Within MACE-MPA-0 (machine-learned potential), tetragonal BiGd4SbO4 (P4/mmm) is found to have a Hill-averaged shear modulus G_H of 32.82 GPa, an isotropic Young's modulus in the Voigt–Reuss–Hill (VRH) scheme of 85.67 GPa, a C11 of 130.1 GPa, a C12 of 73.45 GPa, a C13 of 42.93 GPa and a C33 of 98.07 GPa.